Calculated properties

compound, symmetry, case, method, remark, axial hyperfine parameter b of copper-63 (A∥ = a_iso + 2b) [MHz]
wurtzite ZnO, P63mc, "Cu on Zn's site next to In on Zn's site, charge +1, spin 1/2, about C1 symmetry, nucleus: Cu with 4 O at 1.91 to 2.14 Å, part of the defect and with the most spin", HSE06, "transition-metal guests' couplings missed their lab check; the orbital term is left out, and may be large", -287